With ωB97M-V//r2SCAN+rVV10, we obtain for the reaction SiH4(g) + Cl* → SiH3* + HCl(g) (exchange with a surface group; the two bonds swap partners) at a surface Si atom on Cl-covered Si(001)-2×1 (2.36 nm² cell) (remark: not checked against measurements) an E_ads of the unreacted molecule (negative = bound) of -0.13 eV.

With RPBE//r2SCAN+rVV10, we obtain for the reaction O-HfCl(OH)2* + H2O → O-Hf(OH)3* + HCl (co-reactant's ligand exchange; following O-H* + HfCl4 → O-HfCl3* + HCl and then O-HfCl3* + H2O → O-HfCl2(OH)* + HCl and then O-HfCl2(OH)* + H2O → O-HfCl(OH)2* + HCl; the grafted Hf is bonded to one O and one OH of the surface) on α-cristobalite SiO2(101) with 4.9 single silanols per nm² (1.63 nm² cell) (remark: not checked against measurements) an E_ads of the unreacted molecule (negative = bound) of -0.32 eV, an energy of reaction between isolated reactants and isolated products of 0.38 eV, a reaction energy to the adsorbed product state, referenced to the separated reactants, before desorption of 0.20 eV and an energy cost of desorbing the gaseous product from the surface of 0.18 eV.

With rev-vdW-DF2//r2SCAN+rVV10, we obtain for the etch step (*Si)SiCl3 + HCl(g) → *SiH + SiCl4(g) (HCl breaking the last Si-Si back bond; once the site has reacted with 2 HCl) on Cl-terminated Si₀.₅Ge₀.₅(100)-(2×1) surface with one Cl per dimer atom (1.22 nm² cell) (remark: not checked against measurements; includes the strain of a crowded layer; one random arrangement of the alloy) an adsorption energy E_ads prior to reaction, with negative values for exothermic adsorption of -0.16 eV, an E_rxn, isolated reactants to isolated products of -1.42 eV, a reaction energy to the adsorbed products, referenced to the separated reactants, excluding desorption of -1.81 eV and a desorption energy of the gaseous reaction product of 0.39 eV.